Crystal	Space group	Case	Method	Remark	Formation energy [eV]
V2CdBr6	-	neutral Br monovacancy (v_{Br}) (next to 1 Cd and 2 V) in a sheet, 27-atom host supercell, chemical potentials taken from the elemental phases	r2SCAN	not the ground state	3.87
Zr6RuBi2	P31m	neutral Zr-on-Bi antisite defect (Zr_{Bi}), 27-atom host supercell, chemical potentials taken from the elemental phases	r2SCAN	-	2.02
CsUAgSe3	Cmcm	neutral U monovacancy (V_{U}), 36-atom host supercell, chemical potentials taken from the elemental phases	PBEsol	-	2.62
Sr2FePbO6	P21/c	neutral H interstitial (H_{i}), 40-atom host supercell, chemical potentials taken from the elemental phases	LDA	not the ground state; doubtful: it includes the strain energy of another functional's geometry	-0.82
Sr2PtZn7	P-4m2	neutral Zn monovacancy (V_{Zn}) (site 5 of 5), 30-atom host supercell, chemical potentials taken from the elemental phases	SevenNet-0 (machine-learned potential)	-	0.36
AuAgCu2	Pmmm	neutral Cu-on-Ag antisite defect (Cu_{Ag}), 32-atom host supercell, chemical potentials taken from the elemental phases	HSE06	doubtful: it includes the strain energy of another functional's geometry	-0.08
K2ScRuO6	Fm-3m	neutral Sc-on-Ru antisite defect (Sc_{Ru}), 40-atom host supercell, chemical potentials taken from the elemental phases	r2SCAN	-	-0.76
BaSrZn2SiSn	P3m1	neutral Zn monovacancy (V_{Zn}) (next to 3 Sn), 24-atom host supercell, chemical potentials taken from the elemental phases	r2SCAN	-	0.95
Cd4Hg2S3Te3	P1	neutral Cd vacancy (site 1 of 4), 24-atom cell, from the pure elements	BLYP	doubtful	2.50
Fe2Pt5Pd5	C2/m	neutral Pt-on-Pd antisite defect (Pt_{Pd}) (next to 2 Fe, 5 Pd and 5 Pt), 36-atom host supercell, chemical potentials taken from the elemental phases	r2SCAN	-	-0.10
Pd5AuIn6	P2/m	neutral Au-on-Pd antisite (site 1 of 3), 24-atom cell, from the pure elements	r2SCAN	-	1.02
InAl4As3Sb2	Cm	neutral As-on-Al antisite (next to 2 As and 2 Sb), 30-atom cell, from the pure elements	HSE06	doubtful: it includes the strain energy of another functional's geometry	2.16
PbC2N2S2	C2/c	neutral N monovacancy (V_{N}), 28-atom host supercell, chemical potentials taken from the elemental phases	SevenNet-l3i5 (machine-learned potential)	-	2.44
Nb2Ru	P-3m1	neutral Nb monovacancy (V_{Nb}) (next to 3 Nb and 5 Ru), supercell of 54 atoms, under ruthenium-rich conditions	HSE06	doubtful: it includes the strain energy of another functional's geometry	3.37
SiGe	P3m1	neutral Ge-on-Si antisite defect (Ge_{Si}), supercell of 36 atoms, under silicon-rich conditions	r2SCAN	-	-0.05
In3Ga3WO12	R3	neutral Ga monovacancy (V_{Ga}), 38-atom host supercell, chemical potentials taken from the elemental phases	r2SCAN	-	9.22
La3YIn4	P4/mmm	neutral Y monovacancy (V_{Y}), 32-atom host supercell, chemical potentials taken from the elemental phases	PBEsol	-	1.52
cubic perovskite ScRh3B	-	neutral Rh monovacancy (V_{Rh}), 35-atom host supercell, chemical potentials taken from the elemental phases	HSE06	doubtful: it includes the strain energy of another functional's geometry	1.64
PbVAsO6	P312	neutral O monovacancy (v_{O}), 27-atom host supercell, chemical potentials taken from the elemental phases	PBEsol	-	2.41
Sn2Pt3S3Se7	P3m1	neutral S-on-Se antisite defect (S_{Se}) (site 3 of 7), 45-atom host supercell, chemical potentials taken from the elemental phases	r2SCAN	doubtful: it includes the strain energy of another functional's geometry	-0.23
InGa7TeSe7	P1	neutral Se monovacancy (V_{Se}) (site 5 of 7), 32-atom host supercell, chemical potentials taken from the elemental phases	PET-OMat-S+D3(BJ) (machine-learned potential)	-	2.97
Hf2Pt2S3Se5	-	neutral S-on-Pt antisite defect (S_{Pt}) in a sheet, 36-atom host supercell, chemical potentials taken from the elemental phases	PBEsol	-	2.16
ScAgCr2O8	I-4m2	neutral Cr vacancy (site 1 of 2), 36-atom cell, from the pure elements	r2SCAN	doubtful	10.01
YScIn2N4	I4/mmm	neutral F interstitial, 32-atom cell, from the pure elements	PBEsol	-	-0.62